Computed values

SrPt6Au6 (Immm) by DFT-r2SCAN → ΔH_f -0.24 eV per atom
Ba2LaInTe4 (P2/m) by r2SCAN+rVV10 → V_zz at the La nucleus -5.99 ×10²¹ V/m², EFG asymmetry (La) 0.41, magnitude of the La quadrupole coupling constant 29.8 MHz, highest pure quadrupole resonance frequency of lanthanum 6.29 MHz, V_zz at the In nucleus 0.72 ×10²¹ V/m², EFG asymmetry (In) 0.27
Cs2Cu2HfTe4 (C222) by r2SCAN+rVV10 → ΔH_f -0.88 eV per atom
LaPdCuAl5 (Imm2) by DFT-r2SCAN → imaginary part of the interband dielectric function at 3 eV 16, imaginary part of the interband dielectric function at 5 eV 7.4